When Zr2Hf2C3O (R-3m) (at p = 15 GPa) is calculated with DFT-PBEsol, the cell volume per atom is 11.6 Å³ per atom.
When Al5In2P6As (R3m) (-0.75% equibiaxial strain in (11-20)) is calculated with DFT-r2SCAN, the cell volume per atom is 22.0 Å³ per atom.
When Sc5Ru4In (P4/mmm) is calculated with PET-OMat-S (machine-learned potential), the cell volume per atom is 17.8 Å³ per atom.
When Sc6FeSe2 (P-62m) is calculated with DFT-HSE06 (remark: doubtful: it includes the strain energy of another functional's geometry), the heat of formation is -0.65 eV per atom.
We ran HSE06+D3 on C6H18Si2Po (C2/c) and found that its average Po-site bond length (2 nearest neighbors) is 2.609 Å.
When tetragonal CHN (I4mm) (at p = 4 GPa) is calculated with optB86b-vdW, the CBM effective mass is 1.09 m0.
We ran optB88-vdW on In3AgHf4 (I4/mmm) (+3% biaxial strain in (100), no Poisson relaxation) and found that its electronic density of states near the Fermi level (within about 0.2 eV) is 0.824 states/eV per atom.
When CuLi4Br5 (R3m) is calculated with PET-MAD-S 1.6 (machine-learned potential), the elastic stiffness c44 is 5.91 GPa, the ν_VRH is 0.364, the longitudinal wave velocity of the polycrystalline aggregate is 3.235 km s⁻¹, the shear sound speed (polycrystalline) is 1.496 km s⁻¹ and the Θ_D (elastic) is 173.4 K.
We ran PET-MAD-S 1.6+D3(BJ) (machine-learned potential) on GaBN2 (P-6m2) and found that its bulk elastic modulus is 93 GPa.
When C4H11NO2 (P2_1/c) (at p = 1.5 GPa) is calculated with DD-r²SCANH, the calculated min. direct gap is 9.225 eV.
When Ca3Zn3Hg (Imm2) is calculated with WC, the heat of formation is -0.30 eV per atom.
When MgAsP (C222) (+1.5% [001]/[010] shear strain) is calculated with DFT-r2SCAN, the 50th-percentile optical transition energy is 4.381 eV, the strain energy E_s is 0.486 meV per atom and the shear stress τ is 0.454 GPa.
We ran DFT-r2SCAN on Al2RhNiAg2 (P4mm) (at p = 5 GPa) and found that its cell volume per atom is 13.9 Å³ per atom.
When BaSrIrMg (R3m) (-1.2% biaxial strain in the (0001) plane) is calculated with DFT-r2SCAN, the length of lattice vector a is 4.494 Å, the c-axis lattice parameter is 25.30 Å, the mass per unit volume is 4.969 g/cm3, the average nearest-neighbour interatomic distance is 2.954 Å, the shortest Ba–neighbor distance in the first coordination shell is 3.359 Å and the first-shell Ba bond distance (max.) is 3.389 Å.
When Pt4S (P-42_1c) is calculated with DFT-r2SCAN, the electronic density of states near the Fermi level (within about 0.2 eV) is 0.446 states/eV per atom.
When 6H-Ta2Ba4O9 (P6_3/m) (-1.2% uniaxial deformation along [1-100]) is calculated with LC-ωPBE, the calculated min. direct gap is 11.01 eV.
We ran PET-OMAD-S (machine-learned potential) on Al5Cu6Ta (Cmmm) (remark: doubtful: it relaxed to a cell whose proportions differ from the given one's by over 8%) and found that its cell volume per atom is 13.3 Å³ per atom.
When SnPt2U (P6_3/mmc) (+0.8% equibiaxial strain in (0001)) is calculated with PBEsol+SOC (remark: doubtful), the electronic density of states near the Fermi level (within about 0.2 eV) is 1.767 states/eV per atom, the highest spin moment of any atom is 0.509 Bohr magnetons and the maximum absolute site-resolved orbital moment m_orb is 0.440 Bohr magnetons.
We ran DFT-r2SCAN on ZrTi7Au2Ag2 (I4mm) (+1.5% biaxial strain in the (001) plane) and found that its electronic density of states near the Fermi level (within about 0.4 eV) is 0.665 states/eV per atom, its strain energy E_s is 2.108 meV per atom and its ⟨σ_∥⟩ (tension positive) is 1.471 GPa.
When InCuAg4 (F-43m) is calculated with DFT-PBEsol, the heat of formation is 0.23 eV per atom.
When PtRuBaO6 (P312) is calculated with DFT-HSE06, the highest spin moment of any atom is 1.735 Bohr magnetons.
When Bi2SbTe3 (P-3m1) (-4.5% uniaxial deformation along [0001]) is calculated with vdW-DF3-opt1 (remark: doubtful), the strain energy E_s is 8.331 meV per atom.
When As4SnS8 (F-43m) (at p = 4.5 GPa) is calculated with DFT-r2SCAN, the cell volume per atom is 21.8 Å³ per atom.
When ScPO4 (P6_222) (using the AlPO4 cell parameters) is calculated with DFT-r2SCAN, the harmonic average of the effective mass of holes over crystal directions is 2.849 m0.